According to ωB97X-D3(BJ), gaseous Fe(O2CH) (name: (formato)iron) (remark: a ground state's spin is unsure) has a Fe Hirshfeld charge of 0.32 e, a Hirshfeld charge on the formato ligand of -0.31 e, a Fe Hirshfeld spin population of 4.78 and a Hirshfeld spin population on the formato ligand of 0.22.
According to ωB97X-D3(BJ), gaseous FeH(CO)2 (name: dicarbonylhydridoiron) (remark: a ground state's spin is unsure) has a Fe Hirshfeld charge of 0.14 e, a H Hirshfeld charge of -0.20 e, a lowest Hirshfeld charge on any carbonyl ligand of 0.02 e, a most positive carbonyl ligand charge (Hirshfeld) of 0.04 e, a Fe Hirshfeld spin population of 3.00 and a H Hirshfeld spin population of 0.02.
At the ωB97X-D3(BJ) level, gaseous FeCl2(CO)⁺ (sextet, cation of: carbonyldichloroiron) shows a Fe Hirshfeld charge of 0.67 e, a charge on each chlorine atom by Hirshfeld partitioning of 0.01 e, a Hirshfeld charge on the CO ligand of 0.31 e, a Fe Hirshfeld spin population of 4.03, a Hirshfeld spin population on each Cl atom of 0.45 and a Hirshfeld spin on the bound CO of 0.08.
At the ωB97X-D3(BJ) level, gaseous FeF (name: iron monofluoride) (remark: a ground state's spin is unsure) shows a Fe Hirshfeld charge of 0.35 e, a F Hirshfeld charge of -0.35 e, a Fe Hirshfeld spin population of 4.80 and a F Hirshfeld spin population of 0.20.
According to ωB97X-D3(BJ), gaseous FeF(CO)4⁺ (quintet, cation of: tetracarbonylfluoroiron) (remark: a ground state's spin is unsure) has a Fe Hirshfeld charge of 0.39 e, a F Hirshfeld charge of -0.27 e, a lowest Hirshfeld charge on any carbonyl ligand of 0.20 e, a most positive carbonyl ligand charge (Hirshfeld) of 0.24 e, a Fe Hirshfeld spin population of 3.56 and a F Hirshfeld spin population of 0.25.
According to ωB97X-D3(BJ), gaseous FeMe⁻ (quintet, anion of: methyliron) has a Fe Hirshfeld charge of -0.56 e, a Hirshfeld fragment charge of the CH3 ligand of -0.44 e, a Fe Hirshfeld spin population of 3.89 and a Hirshfeld spin population of the methyl group of 0.11.
According to ωB97X-D3(BJ), gaseous FeCl⁻ (quintet, anion of: iron monochloride) has a Fe Hirshfeld charge of -0.52 e, a Cl Hirshfeld charge of -0.48 e, a Fe Hirshfeld spin population of 3.90 and a Cl Hirshfeld spin population of 0.10.
At the ωB97X-D3(BJ) level, gaseous FeI2(CO)2⁺ (quartet, rearranged, cation of: dicarbonyldiiodoiron) shows a Fe Hirshfeld charge of 0.27 e, a charge on each iodine atom by Hirshfeld partitioning of 0.13 e, a Fe Hirshfeld spin population of 3.46 and a Hirshfeld spin population on each I atom of -0.28.
According to ωB97X-D3(BJ), gaseous Fe(C6H6) (name: (benzene)iron) has a Fe Hirshfeld charge of 0.17 e, a Hirshfeld charge on the benzene ligand of -0.17 e, a Fe Hirshfeld spin population of 2.30 and a Hirshfeld spin population on the benzene ligand of -0.29.
At the ωB97X-D3(BJ) level, gaseous FeF(CO)3⁺ (quintet, cation of: tricarbonylfluoroiron) shows a Fe Hirshfeld charge of 0.48 e, a F Hirshfeld charge of -0.25 e, a lowest Hirshfeld charge on any carbonyl ligand of 0.24 e, a most positive carbonyl ligand charge (Hirshfeld) of 0.27 e, a Fe Hirshfeld spin population of 3.57 and a F Hirshfeld spin population of 0.26.
At the ωB97X-D3(BJ) level, gaseous FeI(CO)4 (name: tetracarbonyliodoiron) shows a Fe Hirshfeld charge of -0.03 e, an I Hirshfeld charge of -0.18 e, a lowest Hirshfeld charge on any carbonyl ligand of 0.04 e, a most positive carbonyl ligand charge (Hirshfeld) of 0.06 e, a Fe Hirshfeld spin population of 0.89 and an I Hirshfeld spin population of 0.08.
At the ωB97X-D3(BJ) level, gaseous FeH2(CO)2⁺ (quartet, rearranged, cation of: dicarbonyldihydridoiron) shows a Fe Hirshfeld charge of 0.53 e, a lowest Hirshfeld partial charge on any H atom of 0.10 e, a maximum Hirshfeld partial charge among the H atoms of 0.11 e, a Fe Hirshfeld spin population of 3.01 and a Hirshfeld spin population on each H atom of 0.00.